NaIn₂N₂ [R3̄m] was studied in r2SCAN+rVV10, where its bulk modulus B equals 73 GPa.
Within Boltzmann equation in PET-MAD, on a structure that the potential relaxed and DFT didn't, FeOs₂GaAlSi₃ [P1̄] (temperature: 300) is found to have a coherence (tunnelling) conductivity normalised to total κL at 300 K (BTE, MLIP force constants) of 7.46 %, a four-phonon scattering fraction for heat-carrying phonons at 300 K (BTE, MLIP) of 2.4 %, a MFP below which phonons contribute 50% of κ_lat at 300 K (ML potential, BTE) of 47.5 nm, a phonon thermal conductivity along a at 300 K from the BTE with MLIP force constants of 5.88 W/mK, a b-axis lattice thermal conductivity at 300 K (machine-learned interatomic potential, phonon BTE) of 4.87 W/mK and a κph ∥ c (300 K, BTE, ML potential) of 5.40 W/mK.
NiHg [Pm-3m] was studied in r2SCAN meta-GGA, where its shear modulus equals 27 GPa and its Young's modulus equals 75 GPa.
Within r2SCAN meta-GGA, AgSb₂As [P4mm] is found to have a density of 7.28 g cm⁻³, a signed distance to the hull of all other phases (positive above) of 129 meV atom⁻¹, an energy of cohesion of 2.58 eV per atom and a density of states at the Fermi energy of 0.35 per eV per atom.
The (021) surface of SrSc3Te6 [C2/m] was studied in DFT (PBEsol), where its E_vac − EF equals 5.06 eV.
The (10-14) surface of Sc2PS [R-3m] was studied in DFT (PBEsol), where its E_vac − EF equals 3.38 eV.
CsFe₃Te₃ [P3̄] was studied in r2SCAN meta-GGA, where its shear modulus equals 9 GPa and its Young's modulus equals 24 GPa.
Within r2SCAN+rVV10, vacancy-ordered double perovskite Cs₂TeCl₆ is found to have a bulk modulus B of 15 GPa.
The (310) surface of Y4InAlSi4 [P4/m] was studied in r2SCAN meta-GGA, where its E_vac − EF equals 3.55 eV.
Co3Mn5O9 [P21] was studied in r2SCAN+U, where its bulk modulus B equals 126 GPa.
Sc₃Hf₂TaB₁₂ [P6/mmm] was studied in r2SCAN meta-GGA, where its ΔHf equals -0.99 eV per atom.
CsMgAl₂F₉ [C2/c] was studied in r2SCAN meta-GGA, where its total magnetic moment per atom equals 0.00 μB/atom.
Within G0W0 with spin-orbit coupling, ordered ZnSe₀.₅S₀.₅ [P4̄m2] is found to have a computed E_gap of 3.00 eV.
The (211) surface of Cs2SnI6 [Fm-3m] was studied in r2SCAN meta-GGA, where its surface formation energy equals 0.11 J/m2.
Within Boltzmann equation in r2SCAN+rVV10, K₂Ba₆Cd₇Sn₉Ge₃₀ [R3] (temperature: 300) is found to have a mean κ_lat at T = 300 K obtained by solving the phonon Boltzmann equation with r2SCAN force constants of 0.57 W/mK, a lowest directional κL at 300 K (r2SCAN, phonon BTE) of 0.52 W/mK, a highest-to-lowest directional ratio of lattice thermal conductivity κl at 300 K obtained by solving the BTE with r2SCAN force constants of 1.13, a mode-averaged phonon linewidth normalized by frequency at 300 K in r2SCAN with van der Waals corrections of 2.2 % and a coherence fraction κC/(κP + κC) at 300 K in vdW-corrected r2SCAN of 32 %.
Within r2SCAN meta-GGA, Hf₂CO [P4/mmm] is found to have an rms group velocity of electrons at the Fermi energy of 8.44 10⁵ m/s, an a-axis plasma frequency of 6.89 eV, an ωp,b of 6.89 eV and a plasma frequency for light polarized along c of 7.58 eV.
Within r2SCAN+rVV10, the (103) surface of SrCu2Ge2 [I4/mmm] is found to have an E_vac − EF of 3.70 eV.
VO₂ [P2₁/c] was studied in SCAN, where its ΔHf equals -2.65 eV per atom. As measured, it has a formation enthalpy of -172 kcal/mol (298 K).
SrV₂O₄ [P2₁/c] was studied in r2SCAN+U, where its bulk modulus B equals 174 GPa.
Within r2SCAN meta-GGA, the (021) surface of BaHgSnP2 [Cc] (remark: may be polar) is found to have a surface formation energy of 0.58 J/m2.
Within r2SCAN+rVV10, IrSn2 [Fm-3m] is found to have a current spin polarization (I_maj − I_min)/(I_maj + I_min) of 0.00 %, an rms group velocity of electrons at the Fermi energy of 8.79 10⁵ m/s, a min. plasma freq. over all directions of 6.06 eV, a resistivity × mean free path (ρλ) of 12.1 10⁻¹⁶ Ω m², a ρλ along the best axis of 12.1 10⁻¹⁶ Ω m² and a ρλ along the worst axis of 12.1 10⁻¹⁶ Ω m².
Within r2SCAN meta-GGA, Pt₂Be₂Tl [I4/mmm] is found to have a ΔHf of -0.22 eV per atom.
Within Boltzmann equation in r2SCAN, with Al's mass set to 74.9, AlAsO₄ [I4₁md] (temperature: 300, grain: 20, mass of: Al, mass: 74.9) is found to have a relative coherence contribution to the lattice thermal conductivity at 300 K (BTE, r2SCAN, one element's mass changed) of 2.06 %, a Γ_4ph/Γ_total of heat-carrying phonons at 300 K (r2SCAN, BTE, mass of one element changed) of 2.8 %, a mean free path Λ50 at which the normalized cumulative κ_lat reaches 0.5 (r²SCAN BTE, one element's mass modified, T = 300 K) of 74.8 nm, a BTE-calculated LTC along the a axis at 300 K using r2SCAN with one element assigned a different mass of 26.96 W/mK, a b-direction κph at 300 K from the Peierls–Boltzmann equation at the r²SCAN level, with one element assigned a different atomic mass of 26.96 W/mK and a lattice thermal conductivity along the c axis at 300 K (BTE, r2SCAN, one element's mass modified) of 35.61 W/mK.
Within r2SCAN+rVV10, TlBiTe₂ [R3̄m] (remark: without LO-TO splitting) is found to have a highest Γ-point phonon frequency of 111 1/cm.